Simulation summary

C30H22Cl2CuN2O12 [P-1] / r2SCAN+rVV10 shifted to the HSE06 gap / refractive index at 589 nm (at 34° from b) 1.56 / refractive index at 589 nm (perpendicular to the ab plane) 1.93 / refractive index at 589 nm (at 41° from a) 2.05
RbScGeTe3 [P21/m] / r2SCAN+rVV10 shifted to the HSE06 gap / refractive index at 589 nm (at 33° from a) 3.09 / refractive index at 589 nm (along b) 3.60 / refractive index at 589 nm (at 55° from c) 3.65
RbCaMnCl5 [C2/c] / r2SCAN+U+rVV10 shifted to the HSE06 gap / refractive index at 589 nm (at 11° from a) 1.64 / refractive index at 589 nm (along b) 1.65 / refractive index at 589 nm (at 11° from c) 1.66
TlNdMgCl6 [P-31c] / r2SCAN+rVV10 shifted to the HSE06 gap / refractive index at 589 nm (across c) 1.81 / refractive index at 589 nm (along c) 1.80